[r2SCAN+U and HSE06] spinel CuFeCr4S8: highest polar longitudinal frequency = 381 cm-1
[r2SCAN and r2SCAN+rVV10] CaLaAsSe (space group R3m, no. 160): highest polar longitudinal frequency = 248 cm-1
[r²SCAN] Dy3TaO7 (space group C2221): highest polar longitudinal frequency = 893 cm-1
[r²SCAN] lanthanum indium oxide (space group P6_3cm, no. 185): highest polar longitudinal frequency = 633 cm-1
[r2SCAN and r2SCAN+rVV10] Ba2BiInS5 (space group Cmc2_1, no. 36): highest polar longitudinal frequency = 347 cm-1
[r2SCAN+rVV10 and PBEsol+U] Ba2MnAs2 (space group Ibam, no. 72): highest polar longitudinal frequency = 221 cm-1
[r2SCAN and r2SCAN+rVV10] Ga2I3 (space group P2_1/c, no. 14): highest polar longitudinal frequency = 214 cm-1
[r²SCAN] K2ZnP4O12 (space group Cc, no. 9): highest polar longitudinal frequency = 1324 cm-1
[r2SCAN+U and HSE06] lithium hexafluoromanganate(IV) (space group P-3m1, no. 164): highest polar longitudinal frequency = 719 cm-1
[r²SCAN] Na3Mg(CO3)(PO4) (space group P2_1/m, no. 11): highest polar longitudinal frequency = 1595 cm-1
[r2SCAN and HSE06] Ca3CrN3 (space group Cmcm, no. 63): highest polar longitudinal frequency = 870 cm-1
[r2SCAN and r2SCAN+rVV10] CaSb2Te4 (space group R-3m): highest polar longitudinal frequency = 226 cm-1
[r²SCAN] Bi3O3(AsO4) (space group R3m, no. 160): highest polar longitudinal frequency = 791 cm-1
[r²SCAN] Pr3Si2S8I (space group C2/c, no. 15): highest polar longitudinal frequency = 578 cm-1
[r2SCAN and HSE06] AuIrF6 (space group P-1): highest polar longitudinal frequency = 654 cm-1
[r²SCAN] SrCuScSe3 (space group Cmcm): highest polar longitudinal frequency = 270 cm-1
[r2SCAN and HSE06] SrCrTeO6 (space group P-31c, no. 163): highest polar longitudinal frequency = 727 cm-1
[r²SCAN] KBi(SO4)Cl2 (space group P2_12_12_1, no. 19): highest polar longitudinal frequency = 1188 cm-1
[r²SCAN] YAgOSe (space group P4/nmm, no. 129): highest polar longitudinal frequency = 562 cm-1
[r2SCAN and r2SCAN+rVV10] TlSmSe2 (space group R-3m, no. 166): highest polar longitudinal frequency = 197 cm-1
[r2SCAN and r2SCAN+rVV10] Ag2GaAlTe4 (space group I-4, no. 82): highest polar longitudinal frequency = 316 cm-1
[r2SCAN+U and HSE06] Mn3Cr2Ge3O12 (space group Ia-3d): highest polar longitudinal frequency = 824 cm-1
[r²SCAN] Ag2GeS3 (space group Cc, no. 9): highest polar longitudinal frequency = 434 cm-1
[PBEsol+U] Mn2Sc2O7 (space group Fd-3m): highest polar longitudinal frequency = 727 cm-1
[r2SCAN+U and HSE06] SrFeRhO6 (space group P312, no. 149): highest polar longitudinal frequency = 668 cm-1
[r2SCAN+U and HSE06] Ta3W(PO4)6 (space group R3, no. 146): highest polar longitudinal frequency = 1282 cm-1
[r²SCAN] AgGeF5 (space group C2/c, no. 15): highest polar longitudinal frequency = 696 cm-1
[r2SCAN+U and HSE06] Ba2Cr2Ti4O13 (space group C2/m, no. 12): highest polar longitudinal frequency = 897 cm-1
[r2SCAN+U and HSE06] Ba2Fe3O8 (space group P-1, no. 2): highest polar longitudinal frequency = 723 cm-1
[r2SCAN and r2SCAN+rVV10] ordered Ba0.8Ca0.2Te (space group R-3m, no. 166): highest polar longitudinal frequency = 194 cm-1
[r2SCAN and r2SCAN+rVV10] In2AlSb3 (space group I-4m2): highest polar longitudinal frequency = 316 cm-1
[r²SCAN] ordered Mg0.5Hg0.5S (space group I-42d, no. 122): highest polar longitudinal frequency = 391 cm-1